PBEsol run on CsTlCdTiO4 [#82] (remark: doubtful: the cell and its end members may not have kept one structure) finished: energy of mixing ΔE_mix (reference states: Cs2CdTiO4 and Tl2CdTiO4, both in space group I-4) = -3.547 meV per atom
BEEF-vdW run on CsTl3Cd2Ti2O8 [P-4] (remark: doubtful: the cell and its end members may not have kept one structure) finished: energy of mixing ΔE_mix (reference states: Cs2CdTiO4 and Tl2CdTiO4, both in space group I-4) = 3.214 meV per atom